DFT results

Crystal & Space group & System & Functional & Result & measured \\
\hline
wurtzite InN & P63mc & - & PBE0 & calculated smallest direct gap 1.346 eV & band gap = 0.67 eV (direct) \\
TaNbO5 & Pmn21 & +3% biaxial strain in the (001) plane, other dimensions held & SevenNet-0 (machine-learned potential) & energy relative to the unstrained cell 23.02 meV/atom; mean in-plane stress, positive in tension 7.643 GPa & - \\
tetragonal TaHf3C4 & P4/mmm & - & PET-MAD-S 1.6 (machine-learned potential) & lowest optical phonon at the zone centre (negative if imaginary) 98.12 cm⁻¹ & - \\
trigonal CrAgLiF6 & P-31c & - & PBE+U & volume 12.8 Å³/atom & - \\